When a Cl-on-S substitution (ClS) (site 2 of 3) in Pb$_8$S$_7$Se (Cmmm, #65) (1 out of 14) is calculated with r2SCAN (remark: doubtful), the ΔE$_{sub}$ is -0.1 eV.